Formula & Case & Method & Remark & Minimum Rh–Rh bond length [Å] & Maximum bond distance r$_{max}$(Rh–Rh) [Å] & Rh(surface)-Cl(adsorbate) bond distance [Å] \\
\hline
clean Rh(111) & surface Rh atom (bonded to 9 Rh, and to Cl of the adsorbate; level with the adsorbate-free surface's top heavy atom; one of 3 alike) beside the adsorbed product of the step HfCl4 → HfCl3* + Cl*, coverage 1.01 per nm² & r2SCAN+rVV10 & the product may have lower forms & 2.63 & 2.74 & 2.43 \\